Simulation summary

According to PBEsol+DMFT, LuCr2AlO6 in R3 has a largest long-lived d-shell local moment in the paramagnetic state of 2.919 μB and a maximum instantaneous local moment of a d shell of 3.061 μB.
At the PBEsol+DMFT level, NaRhAs in P213 shows a largest long-lived d-shell local moment in the paramagnetic state of 0.069 μB, a maximum instantaneous local moment of a d shell of 1.149 μB and a m*/m_band of 1.083.
According to PBEsol+DMFT, Ta15Ru in Pm-3m has a largest long-lived d-shell local moment in the paramagnetic state of 0.040 μB, a maximum instantaneous local moment of a d shell of 1.525 μB and a m*/m_band of 1.005.
At the PBEsol+DMFT level, Cu2TiS3 in Cc, No. 9 (in the Cu2SnS3 lattice) shows a largest long-lived d-shell local moment in the paramagnetic state of 0.061 μB and a maximum instantaneous local moment of a d shell of 1.487 μB.
At the PBEsol+DMFT level, Ba2FePbO6 in Fm-3m (at 9 GPa) (remark: not the ground state) shows a largest long-lived d-shell local moment in the paramagnetic state of 3.664 μB and a maximum instantaneous local moment of a d shell of 3.837 μB.
According to PBEsol+DMFT, Ti2WPt3 in P3m1 has a largest long-lived d-shell local moment in the paramagnetic state of 0.269 μB, a maximum instantaneous local moment of a d shell of 1.647 μB and a m*/m_band of 1.159.
At the PBEsol+DMFT level, W2MoSi2 in P4/mbm, No. 127 shows a largest long-lived d-shell local moment in the paramagnetic state of 0.090 μB, a maximum instantaneous local moment of a d shell of 1.748 μB and a m*/m_band of 1.053.
At the PBEsol+DMFT level, PdPtCu2O4 in P2/m, No. 10 (uniaxial strain ∥ [001]: -1%) shows a largest long-lived d-shell local moment in the paramagnetic state of 0.555 μB, a maximum instantaneous local moment of a d shell of 0.972 μB and a m*/m_band of 2.051.